Computed values

Crystal & Symmetry & Functional & Result \\
\hline
Ca3La3Sn4 & Amm2 & DFT-r2SCAN & nearest-neighbour Sn–Sn distance 2.90 Å; d_NN(Ca–Sn) 3.26 Å; d_NN(La–Sn) 3.35 Å \\
rhombohedral IrPd₂Y₄ & R3̄m & DFT-r2SCAN & d_NN(Y–Ir) 2.96 Å; d_NN(Y–Pd) 2.96 Å \\
orthorhombic GdMn₂O₅ & Pbam & r2SCAN+U & d_NN(Mn–O) 1.87 Å; d_NN(Gd–O) 2.35 Å \\
CaLaPt8B2 & P6/mmm & DFT-r2SCAN & d_NN(Pt–B) 2.20 Å; nearest-neighbour Pt–Pt distance 2.74 Å; d_NN(La–Pt) 3.14 Å; d_NN(Ca–Pt) 3.17 Å \\
CeIr5 & P6/mmm & DFT-r2SCAN & nearest-neighbour Ir–Ir distance 2.63 Å; d_NN(Ce–Ir) 3.04 Å \\
tetragonal Ga₃La₂Pt₄Sc & P4̄m2 & DFT-r2SCAN & d_NN(Pt–Ga) 2.54 Å; d_NN(Sc–Pt) 2.69 Å; d_NN(La–Pt) 3.25 Å \\
tetragonal Mo₂Ta₃W & P4/mmm & DFT-r2SCAN & d_NN(Ta–Mo) 2.78 Å; d_NN(Ta–W) 2.79 Å \\
orthorhombic B₄HoV & Pbam & DFT-r2SCAN & nearest-neighbour B–B distance 1.76 Å; d_NN(V–B) 2.28 Å; d_NN(Ho–B) 2.61 Å \\
PbLa3O6 & R-3 & DFT-r2SCAN & d_NN(Pb–O) 2.21 Å; d_NN(La–O) 2.35 Å \\
orthorhombic Al₄Au₃Zr₂ & Cmce & DFT-r2SCAN & d_NN(Au–Al) 2.55 Å; d_NN(Zr–Al) 3.02 Å \\
Ti3CrNi12 & P4/mmm & DFT-r2SCAN & d_NN(Ti–Ni) 2.50 Å; d_NN(Cr–Ni) 2.51 Å; nearest-neighbour Ni–Ni distance 2.51 Å \\
Ag2AuTe2 & C2/m & r2SCAN+rVV10 & d_NN(Au–Te) 2.74 Å; d_NN(Ag–Te) 2.77 Å \\
orthorhombic In₃MgPt₂ & Pmc2₁ & DFT-r2SCAN & d_NN(Pt–In) 2.70 Å; d_NN(Mg–Pt) 2.75 Å \\
tetragonal RbSbYb & P4/nmm & r2SCAN+rVV10 & d_NN(Yb–Sb) 3.13 Å; d_NN(Rb–Sb) 3.72 Å \\
hexagonal AgIn₃Zr₅ & P6₃/mcm & DFT-r2SCAN & d_NN(Zr–In) 2.95 Å; nearest-neighbour Ag–Ag distance 2.97 Å; nearest-neighbour Zr–Zr distance 2.97 Å \\
orthorhombic AgF₄Fr & Immm & DFT-r2SCAN & d_NN(Ag–F) 1.92 Å; d_NN(Fr–F) 3.02 Å \\